With r²SCANh, we obtain for Sr₂ScNbO₆ (I4/m, tetragonal) (+1.5% uniaxial strain along [100]) a calculated energy band gap of 4.27 eV.
Calculations on Hg₃Zn₃STe₅ (P3m1, trigonal) with DFT (PBE) yield a calculated energy band gap of 0.00 eV.
With r²SCANh, we obtain for Cs₂Cu₂TiSe₄ (P4₂/mcm, tetragonal) a calculated energy band gap of 2.17 eV.
Calculations on CeSnO4 (C2/c) with HSE03 yield a calculated energy band gap of 3.31 eV.
With DFT (PBEsol), we obtain for chromium(III) telluride (Cr₂Te₃) (R3̄, rhombohedral) (+3.6% uniaxial strain along [0001]) a calculated energy band gap of 0.00 eV.
With PBE0, we obtain for wurtzite SiGe (+2.4% uniaxial strain along [11-20]) (remark: doubtful: the step to a band edge, which was taken from another method's bands, may not hold here) a calculated energy band gap of 1.27 eV. When Si0.5Ge0.5 (alloy, amorphous) is measured, the optical gap is 1.45 eV (film, hydrogenated a-Si,Ge:H, about 50 at.% Ge, glow discharge, Tauc plot).
Calculations on RbAg₂I₃ (Cmcm, orthorhombic) with HSE06@PBE yield a calculated energy band gap of 3.18 eV.
With HSE06@PBE, we obtain for LiCl (P63mc) (-1.6% biaxial strain in the (0001) plane) a calculated energy band gap of 7.42 eV. In experiments on unstrained LiCl (Fm-3m), the band gap is 9.33 eV.
Calculations on silicon diselenide (SiSe₂) (Ibam, orthorhombic) with GW (G0W0@PBE) yield a calculated energy band gap of 2.82 eV. Measurements on SiSe2 (phase not stated) find a band gap of 2.4 eV.
With GW (G0W0@PBE), we obtain for YLiOS (P3m1, trigonal) a calculated energy band gap of 4.02 eV.
With DFT-LDA, we obtain for ScLuO₃ (P3m1, trigonal) a calculated energy band gap of 3.40 eV.
With rev-vdW-DF2, we obtain for PbSnI₄ (R3̄m, rhombohedral) (+1.5% biaxial strain in the (0001) plane) a calculated energy band gap of 1.85 eV.